Calculated properties

With GGA-PBE, we obtain for Cd4S3Se (Cm) a shortest distance between two atoms of 2.558 Å. With GGA-PBEsol, we obtain for Ag2CeYSe4 (C2/m) a shortest distance between two atoms of 2.779 Å. With r²SCAN, we obtain for a Li4PH(001) slab (I4_1/a) (d_slab = 15.1 Å) (remark: doubtful) a shortest distance between two atoms of 1.804 Å. Calculations on La2YScO6 (Cm) with LDA yield a shortest distance between two atoms of 2.014 Å. Calculations on CsYAg8 (C2/m) with GGA-PBE yield a shortest distance between two atoms of 2.741 Å. With GGA-PBE, we obtain for IrCoSi2 (P2_1) a shortest distance between two atoms of 2.343 Å. Calculations on FePdAs2Se2 (P21) with GGA-PBEsol yield a shortest distance between two atoms of 2.299 Å. With GGA-PBEsol, we obtain for SnGe2Te3 (Cm) a shortest distance between two atoms of 2.830 Å. Calculations on TiO2(B) (C2/m) with r²SCAN yield a shortest distance between two atoms of 1.770 Å. Calculations on NiAl2 (P2_1/m) with GGA-PBE yield a shortest distance between two atoms of 2.487 Å. With GGA-PBE, we obtain for NiFe (C2/m) a shortest distance between two atoms of 2.460 Å. With GGA-PBE, we obtain for thortveitite-type Cd2V2O7 a shortest distance between two atoms of 1.709 Å. With GGA-PBE, we obtain for Cu2Ni3Sn2 (C2/m) a shortest distance between two atoms of 2.430 Å. With GGA-PBE, we obtain for ordered Ga1.5Al0.5AsBi (Cm) a shortest distance between two atoms of 2.503 Å. Calculations on Na3HF2 (C2/m) with GGA-PBE yield a shortest distance between two atoms of 2.345 Å. Calculations on ordered Ga0.5Al1.5S3 (Cm) with GGA-PBEsol yield a shortest distance between two atoms of 2.232 Å.